PbCdCs2Br3Cl3 (R3m, rhombohedral), 1:1 superlattice
functional: r²SCAN+rVV10
hole mass (harmonic mean over directions): 0.577 m_e